HSE06//r2SCAN+rVV10 run on initially bare monoclinic ZrO2(-111), after adsorbing 10.5 HBr per nm², 1.33 nm² cell (remark: a rebuilt layer, which a real surface needn't reach) finished: change in the vacuum level from the unmodified surface, with potentials aligned deep in the slab = 0.71 eV
HSE06 ΔSCF on r2SCAN+rVV10 geometries run on bare (111) surface of cubic bixbyite Y2O3, C atom (in C2H5S; bonded to 3 H and C) of reacted EtSH (split into C2H5S (on Y) and H (on O)), at a coverage of 0.52/nm² (remark: not checked against measurements; other products may be lower) finished: C 1s core-level shift vs. C bonded to 3 H and C in gaseous EtSH = -1.11 eV
DFT (r2SCAN) run on amorphous oxide of In and Ga in the atomic ratio 1:2, Ga atom (bonded to 4 O; 3.13 Å from the defect) at an O vacancy holding two H (charge +2; as one H on metal and a hydroxyl; the missing O was bonded to 3 Ga; nearest metals Ga at 1.8 Å, Ga at 2.3 Å, Ga at 2.7 Å, Ga at 3.0 Å and Ga at 3.0 Å) (remark: such values missed their lab check; a learned potential made the glass) finished: ⁷¹Ga quadrupolar coupling constant C_Q = -14.8 MHz, η (EFG) = 0.79
rev-vdW-DF2 run on bilayer of GaSe-type GaInSe2 (Se-Ga-In-Se from the bottom) on ZrSe2 in AbC CaaC stacking, stacking written from the bottom layer up, anion sites capitalized, lattice mismatch fully accommodated by strain (remark: not checked against measurements) finished: electrostatic potential step Δφ across the slab (vacuum above minus below) = -97.8 mV
r2SCAN+rVV10 run on zero-bias MIM junction of FE ZrO2(001) (Pca2_1) with Mo(110) on both sides, t = 10 cation planes, bcc Mo electrode adopting the film lattice, abrupt interfaces, monodomain, P counted from cubic fluorite, cation planes counted from the interface P points away from (remark: not checked against measurements) finished: LDOS at E_F (cation plane 7) = 4.2e-05 per eV per cation, LDOS at E_F (cation plane 8) = 0.00063 per eV per cation, LDOS at E_F (cation plane 9) = 0.0077 per eV per cation, LDOS at E_F (cation plane 10) = 0.15 per eV per cation
r2SCAN with semicore states run on amorphous multicomponent oxide with In, Ga and Zn cations in a mole ratio of 3:2:1, O atom (bonded to 4 In at 2.16 to 2.32 Å), non-defective cell, melt-quench realization 8 (remark: such values missed their lab check; a learned potential made the glass; the sign means little, as η is near 1) finished: C_Q(¹⁷O) = 2.90 MHz
HSE06 ΔSCF on r2SCAN+rVV10 geometries run on clean Ge(100)-p(2×2) with buckled dimers, C atom (bonded to 3 H and N; one of 6 alike) of intact adsorbed ZrCp(NMe2)3, at a coverage of 0.78/nm² (remark: its lab check passed, but had no case like this) finished: E_B(C 1s) (adsorbate-free surface E_vac = 0, calibrated to one experimental line) = 290.83 eV
HSE06-D3(BJ)//r2SCAN+rVV10 run on fluorine-passivated α-Al2O3(0001) with 10.2 fluorine atoms per nm², ligand transfer F* + Al(CH3)3 → CH3* + AlF(CH3)2, which hands CH3 to a top Al atom (originally bonded to 2 O and 2 F; already with 2 CH3 in place of as many F), A = 1.37 nm² per surface cell (remark: r2SCAN+rVV10 missed its lab check on barriers; a lower path may exist; the barrier may be largely the molecule's release from another site; the starting surface has a lower form) finished: barrier height measured from the adsorbed state = 1.98 eV, TS energy relative to separated reactants = 0.82 eV, transition-state energy relative to the adsorbed products = 0.23 eV
ωB97M-V/SMD//B3LYP-D4 run on hydrolysis of the Si–O bond in the SiO2 cluster model Si(OSiH3)(OH)2-OSiH3 by H2O in aqueous solution, alternative associative route rather than the lowest found, in neat water with 2 additional explicit waters (remark: this method missed its lab check) finished: maximum Gibbs energy rise from the reactants or any minimum to a later transition state at 25 °C = 94.7 kJ mol⁻¹
r2SCAN with HSE06 band edges run on argutite (germania), manganese at an interstitial site, under the most favourable growth conditions for the dopant, Δμ_Mn = -1.44 eV relative to the elemental phase (remark: a lower state may be missing; not checked against measurements) finished: formation energy in the +2 charge state with the Fermi level at the valence band maximum = -0.85 eV, formation energy in the +1 charge state with the Fermi level at the valence band maximum = 1.99 eV
LAK on r2SCAN geometries run on amorphous oxide of Ga and Zn in the atomic ratio 1:2, Zn atom (bonded to 4 O; 3.83 Å from the defect) at an O vacancy holding one H (charge +1; as H on metal; the missing O was bonded to 3 Ga; nearest metals Ga at 1.8 Å, Ga at 1.9 Å, Ga at 2.5 Å, Zn at 3.4 Å and Zn at 3.6 Å) (remark: such values missed their lab check; a learned potential made the glass; includes a lasting rearrangement of the glass) finished: ⁶⁷Zn C_Q = 28.1 MHz
hybrid DFT (HSE06) run on β-gallium(III) oxide (No. 12), beryllium–aluminum complex (Be_Ga–Al_Ga), charge 0, spin 1/2, on the Ga site with 4 O at a mean 1.84 Å and the Ga site with 6 O at a mean 2.00 Å, about C1 symmetry, nucleus: O with 1 Be at 1.60 Å and 2 Ga at 1.83 to 1.94 Å, 2.7 Å from the atom with the most spin, the lower in isotropic coupling's size of 2 such finished: principal component of A(¹⁷O) with the smallest absolute value = 0.96 MHz, ¹⁷O A-tensor eigenvalue of intermediate magnitude = 1.10 MHz, largest-magnitude principal value of the ¹⁷O hyperfine tensor = -10.9 MHz, core-polarization contribution to the ¹⁷O isotropic hyperfine coupling constant = 3.09 MHz
DFT (r2SCAN) run on amorphous HfO2 after 7.5 per nm² O-to-2 Cl replacements on the bare surface, recoil ejection of HfCl4 from the surface, kick along the outward normal to the entire HfCl4 group with the ligands it shares with neighbours, 2 Hf–Cl and 1 Cl–Hf surface bonds, Hf 1.39 Å beneath the top atom, cell area 1.19 nm², 0 K (remark: a learned potential made the glass) finished: mean length of its Hf–Cl bonds with the surface prior to the kick = 2.62 angstrom, Cl–Hf distance (bond to the surface, before recoil) = 2.47 angstrom, average length of the Hf-Cl bonds within the group before the kick = 2.41 angstrom, net Bader (AIM) charge on the group in the pre-recoil state = -0.04 e, Bader effective charge of the struck hafnium atom before momentum transfer = 2.36 e, average QTAIM charge of the Cl atoms directly bonded to it before the impulse = -0.67 e
hybrid DFT (HSE06) run on Ga vacancy near the interface between HfO2 and GaAs(110), 7.1 Å into GaAs from interface 2, lower (110) face of GaAs against HfO2, site bonded to 4 As (remark: one site in one model; shallow levels aren't counted; the defect moves or rebonds away from this site) finished: thermodynamically stable charge state for E_F at the GaAs valence band maximum = 3 e, most stable defect charge when the Fermi energy is at the bottom of the GaAs conduction band = -3 e
LAK on r2SCAN geometries run on amorphous oxide of In and Ga in the atomic ratio 3:1, O atom (bonded to 3 In and 1 Ga at 2.06 to 2.22 Å), non-defective cell, melt-quench realization 6 (remark: such values missed their lab check; a learned potential made the glass) finished: C_Q(¹⁷O) = 1.65 MHz
DFT (r2SCAN) run on single F-for-O substitution in an amorphous oxide with cation composition In:Ga:Zn = 4:2:3, O site with d(O–Zn) = 2.08 Å and d(O–In) = 2.11, 2.18, 2.21 Å in the defect-free cell (remark: a learned potential made the glass; not checked against measurements; one site in one model) finished: Fermi level, counted upwards from the conduction band minimum, at which the ion takes two electrons and parts into a neutral O vacancy and a distant ion (charge +1) = 0.79 eV
harmonic transition-state theory on RPBE//rev-vdW-DF2 run on dissociation of adsorbed CH3CH2OH into adsorbed CH3CHOH and H on F-precovered Rh(111) (9.9 F atoms per nm²), lateral cell area: 1.01 nm² (remark: any barrier to entering the layer is left out) finished: log10 γ (reaction probability per gas-phase collision with the surface, no blocking by the layer, 300 °C) = -9.5
rev-vdW-DF2 run on clean cobalt (0001) surface, ordered monolayer of the phosphonic acid C6H6F9O3P (R-PO(OH)2 → RPO3H* + ½ H2, R = 1H,1H,2H,2H-perfluorohexyl), molecules packed at 2.72 per nm², 1 to a cell (remark: this kind of calculation missed its lab check; such tilts were far too large) finished: chain tilt angle from the surface normal = 42 degrees
transition-state theory on HSE06-D3(BJ)//r2SCAN+rVV10 with a CCSD(T) cluster correction run on (0001) face of beta-Si3N4 bearing 6.0 chlorine atoms and 6.0 NH groups per square nanometer, etch step (*N)2(*NH)SiCl + H2O(g) → (*N)(*NH)SiCl(OH) + *NH (H2O breaking the Si-N back bond (to *N)), 1.50 nm² slab model (remark: r2SCAN+rVV10 missed its lab check on barriers) finished: log10 of the rate of passage through the TS in s⁻¹ per free site from the gas-phase reactant at 1 Torr and 25 °C = -38.1, log10 of the rate of passage through the TS in s⁻¹ per free site from the gas-phase reactant at 1 Torr and 250 °C = -21.0, log10 of the rate of passage through the TS in s⁻¹ per free site from the gas-phase reactant at 1 Torr and 600 °C = -11.8, log10 of the rate constant in s⁻¹ for passage from the adsorbed state through the TS at 25 °C = -31.9
transition-state theory with Eckart tunneling on PW6B95-D3(BJ)//ωB97X-D3(BJ) run on ligand exchange Mo(N(CH3)2)4 + SiH2I2 → Mo(N(CH3)2)3I + SiH2IN(CH3)2 in the gas phase (remark: not checked against measurements; part of the path wasn't followed, so the barrier may be higher; one step's saddle wasn't found in DFT; overstated, as the saddle lies below the reactants) finished: log₁₀ of the rate coefficient in cm³ molecule⁻¹ s⁻¹ at 100 °C in the high-pressure limit = -18.1, log₁₀ of the rate coefficient in cm³ molecule⁻¹ s⁻¹ at 200 °C in the high-pressure limit = -17.9, log₁₀ of the rate coefficient in cm³ molecule⁻¹ s⁻¹ at 300 °C in the high-pressure limit = -17.7, log₁₀ of the rate coefficient in cm³ molecule⁻¹ s⁻¹ at 400 °C in the high-pressure limit = -17.5
r2SCAN+rVV10//rev-vdW-DF2 run on SiHCH2CHCH2* → CH2CHCH2* + SiH* step on the Ni/Si-terminated NiSi(010) slab (bulk axes ordered b < a < c) (remark: not checked against measurements) finished: ΔE_r (each adsorbed species calculated separately) = -0.06 eV
DFT (r2SCAN) run on C (Fd-3m), Na on C's site, net spin 2 μB at charge -1 and 1 μB at charge -2 (remark: the spin is unsure; such energies were too low in their lab check) finished: vertical emission energy for radiative capture of an electron by the defect in charge state -1 = 0.73 eV, vertical photoionization energy for electron emission from charge state -2 = 0.82 eV, E_em for hole capture at q = -2 (vertical, if radiative) = 3.53 eV, Franck-Condon photoionization energy for hole release from charge -1 = 3.62 eV
harmonic transition-state theory on optB88-vdW//rev-vdW-DF2 run on surface reaction (CH3)2NNH2(ads) → N(CH3)2(ads) + NH2(ads) on C2H5-covered Ru(0001) (4.9 C2H5 per nm²), lateral cell area: 1.02 nm² (remark: the same calculation in rev-vdW-DF2 missed its lab check on clean surfaces' barriers; the layer has a lower arrangement that the search missed; the barrier may be too high, as the path starts above the reactants' lowest state; the search may have missed a lower arrangement of the layer; any barrier to entering the layer is left out; may be too fast, as any rise to the separated fragments isn't counted) finished: log10 γ (reaction probability per gas-phase collision with the surface, no blocking by the layer, 300 °C) = -1.9
DFT (r2SCAN) run on AlAs (F-43m) with Si on 6.25% of the As sites (1.4×10²¹ cm⁻³), periodic array of neutral dopants, at the undoped r2SCAN lattice, no spin-orbit coupling (remark: not checked against measurements) finished: unfolded-band spectral weight at k_F = 65 %, relative Si weight in the band's Fermi-surface states = 15 %, host band weight on the substitution site before doping (at the Fermi surface) = 5.1 %
DFT (r2SCAN) run on ordered Mg0.25Zn0.75Se (No. 215), substitutional phosphorus on the magnesium site, alloy with ordered site occupancies finished: local magnetic moment on the P atom in charge state 0, within its PAW sphere = 0.33 μB
r2SCAN+rVV10 run on antipolar o-HfO2 (Pbca) with 9.38% of cation sites occupied by La and 9.38% by V, relaxed lattice parameters and positions (zero stress), one Hf26La3V3O64 SQS, no configurational averaging finished: effective CN of O = 3.1, average first-shell bond length of O = 2.097 angstrom
r2SCAN+rVV10 run on gallium-doped Hf0.25Zr0.75O2 in the polar Pca2_1 phase, Ga on 6.25% of cation sites with compensating V_O on 1.56% of O sites, no applied stress, Zr23Hf7Ga2O63 quasirandom supercell (one configuration), homogeneous reversal via polar-spacer layer interchange finished: average displacement of the anions with respect to the cations = 0.476 angstrom, mean effective charge of an anion over its switching displacement = -1.96 e
DFT-PBEsol run on gallium arsenide, migration of the potassium interstitial, path: the lowest for long-range travel, charge +1 (remark: the same calculation in r2SCAN missed its lab check) finished: migration volume (positive if pressure raises the barrier) = 1.6 Å³, strain derivative of the migration barrier for biaxial strain in the (001) plane (tensile positive), minimum over orientations = -35 meV/%, dE_m/dε for in-plane biaxial strain, (001) plane (ε > 0 in tension, max. over orientations) = 7 meV/%, (∂E_m/∂ε)_min over orientations, uniaxial stress along [110], tension positive = -79 meV/%, highest change in migration barrier per unit tensile strain over all orientations, uniaxial stress along [110] = 48 meV/%
DD-PBE0 on HSE06 geometries run on zircon-type ZrSiO4, fluorine–aluminum complex (F_O–Al_Si), charge -1, spin 1/2, about Cs symmetry, nucleus: O with 1 Si at 1.61 Å and 2 Zr at 2.16 to 2.19 Å, 2.16 Å from the atom with the most spin (remark: the sign means little, as η is near 1) finished: ¹⁷O quadrupolar coupling constant C_Q = -2.81 MHz
TASK on r2SCAN geometries run on AlSb (F-43m) at a substitutional Si doping level of 2.7×10²⁰ cm⁻³ (Al-site dopant fraction x = 1.56%), neutral dopants in a periodic supercell, lattice constants fixed at the undoped r2SCAN+rVV10 values, without SOC (remark: not checked against measurements) finished: E_c(L) − E_CBM in the undoped host = 0.373 eV, E_c(Γ) − E_CBM in the undoped host = 0.956 eV
DFT (r2SCAN) run on an extra Be atom in amorphous Ru70Ta30, relaxed from the largest voids, mean over sites (remark: not checked against measurements; a learned potential made the glass; some hops end in hardly any well) finished: dissolution energy at the saddle point of the lowest-barrier hop, relative to bulk Be = 0.68 eV
rev-vdW-DF2 run on atomic I adsorbed on Co/Si-terminated CoSi(100) precovered with 3.2 Me-amd per nm², 1.56 nm² cell, Me-amd: N,N'-dimethylacetamidinate (remark: the layer has a lower arrangement that the search missed) finished: net charge of the adsorbed species by Bader analysis = -0.44 e, adsorption-induced work function change = 0.35 eV, highest-frequency harmonic mode of the adsorbate = 95 cm⁻¹